{"compound": "TiO2 in the rutile structure", "system": "stress-free, space group P42/mnm, the ideal rutile cell's axes a ≤ b", "method": "DFT (LDA)", "remark": "the same calculation in r2SCAN+rVV10 missed its lab check; undoped rutile TiO2 comes out much too soft", "soft-mode wavenumber along a [cm-1]": 129, "wavenumber of the soft transverse optical phonon polarised along b [cm-1]": 129, "soft-mode frequency (E ∥ c) [cm-1]": 124, "soft-mode fraction of the ionic dielectric constant along a": 0.97, "ratio of the soft-mode dielectric strength to the ionic permittivity along b": 0.97, "soft-mode share of the c-axis lattice permittivity": 1}
{"compound": "CaTiO3 perovskite (1 Ti_Ca + 1 Ca vacancy per 8 f.u.)", "system": "lowest arrangement found, stress-free, space group Pmm2, pseudocubic axes a ≤ b ≤ c", "method": "DFT-PBEsol", "remark": "the same calculation in r2SCAN+rVV10 missed its lab check; the cell is polar, so this may be a frozen ferroelectric's response", "soft-mode wavenumber along a [cm-1]": 35, "wavenumber of the soft transverse optical phonon polarised along b [cm-1]": 76, "soft-mode frequency (E ∥ c) [cm-1]": 183, "soft-mode fraction of the ionic dielectric constant along a": 0.71, "ratio of the soft-mode dielectric strength to the ionic permittivity along b": 0.35, "soft-mode share of the c-axis lattice permittivity": 0.13}
{"compound": "rutile TiO2 with 1 Be for Ti and 1 O vacancy in 12 formula units", "system": "lowest arrangement found, stress-free, space group P1, the ideal rutile cell's axes a ≤ b", "method": "r²SCAN+rVV10", "remark": "this method missed its lab check; the cell is polar, so this may be a frozen ferroelectric's response; undoped rutile TiO2 comes out much too soft", "soft-mode wavenumber along a [cm-1]": 81, "wavenumber of the soft transverse optical phonon polarised along b [cm-1]": 192, "soft-mode frequency (E ∥ c) [cm-1]": 45, "soft-mode fraction of the ionic dielectric constant along a": 0.12, "ratio of the soft-mode dielectric strength to the ionic permittivity along b": 0.22, "soft-mode share of the c-axis lattice permittivity": 0.23}
{"compound": "TiO2 in the rutile structure", "system": "(110) film clamped to the lattice of SnO2, space group Ima2, the ideal rutile cell's axes a ≤ b", "method": "DFT (LDA)", "remark": "the same calculation in r2SCAN+rVV10 missed its lab check; the cell is polar, so this may be a frozen ferroelectric's response; r2SCAN+rVV10 missed a lab check of how strain shifts anatase's soft mode; undoped rutile TiO2 comes out much too soft", "soft-mode wavenumber along a [cm-1]": 146, "wavenumber of the soft transverse optical phonon polarised along b [cm-1]": 146, "soft-mode frequency (E ∥ c) [cm-1]": 55, "soft-mode fraction of the ionic dielectric constant along a": 0.61, "ratio of the soft-mode dielectric strength to the ionic permittivity along b": 0.61, "soft-mode share of the c-axis lattice permittivity": 0.37}
{"compound": "anatase TiO2 with 4 interstitial H and 1 Ti vacancy in 8 formula units", "system": "lowest arrangement found, stress-free, space group P1, the ideal anatase cell's axes a ≤ b", "method": "r²SCAN+rVV10", "remark": "this method missed its lab check", "soft-mode wavenumber along a [cm-1]": 273, "wavenumber of the soft transverse optical phonon polarised along b [cm-1]": 147, "soft-mode frequency (E ∥ c) [cm-1]": 290, "soft-mode fraction of the ionic dielectric constant along a": 0.15, "ratio of the soft-mode dielectric strength to the ionic permittivity along b": 0.13, "soft-mode share of the c-axis lattice permittivity": 0.11}
{"compound": "anatase TiO2:B (2 B replacing Ti, 1 O vacancy, 16-formula-unit cell)", "system": "lowest-energy config. found, stress = 0, SG P-1, ideal anatase axes, a ≤ b", "method": "DFT-PBEsol", "remark": "the same calculation in r2SCAN+rVV10 missed its lab check", "soft-mode wavenumber along a [cm-1]": 261, "wavenumber of the soft transverse optical phonon polarised along b [cm-1]": 209, "soft-mode frequency (E ∥ c) [cm-1]": 305, "soft-mode fraction of the ionic dielectric constant along a": 0.14, "ratio of the soft-mode dielectric strength to the ionic permittivity along b": 0.26, "soft-mode share of the c-axis lattice permittivity": 0.23}
{"compound": "perovskite-type CaTiO3", "system": "(001) film at +2% biaxial strain, space group Pmn21, pseudocubic axes a ≤ b", "method": "DFT-PBEsol", "remark": "the same calculation in r2SCAN+rVV10 missed its lab check; the cell is polar, so this may be a frozen ferroelectric's response; r2SCAN+rVV10 missed a lab check of how strain shifts anatase's soft mode", "soft-mode wavenumber along a [cm-1]": 119, "wavenumber of the soft transverse optical phonon polarised along b [cm-1]": 119, "soft-mode frequency (E ∥ c) [cm-1]": 144, "soft-mode fraction of the ionic dielectric constant along a": 0.11, "ratio of the soft-mode dielectric strength to the ionic permittivity along b": 0.11, "soft-mode share of the c-axis lattice permittivity": 0.31}
{"compound": "rutile TiO2 with 1 Al for Ti and 1 Ta for Ti in 8 formula units", "system": "lowest arrangement found, (001) film at -2% biaxial strain, space group Cm, the ideal rutile cell's axes a ≤ b", "method": "DFT-PBEsol", "remark": "the same calculation in r2SCAN+rVV10 missed its lab check; the cell is polar, so this may be a frozen ferroelectric's response; r2SCAN+rVV10 missed a lab check of how strain shifts anatase's soft mode; undoped rutile TiO2 comes out much too soft", "soft-mode wavenumber along a [cm-1]": 98, "wavenumber of the soft transverse optical phonon polarised along b [cm-1]": 98, "soft-mode frequency (E ∥ c) [cm-1]": 134, "soft-mode fraction of the ionic dielectric constant along a": 0.10, "ratio of the soft-mode dielectric strength to the ionic permittivity along b": 0.10, "soft-mode share of the c-axis lattice permittivity": 0.13}